First-principles data

At the DFT (r2SCAN) level, GaV4S8 [F-43m] shows a distance between the nearest gallium and sulfur atoms of 2.28 Å and a distance between the nearest vanadium and sulfur atoms of 2.30 Å.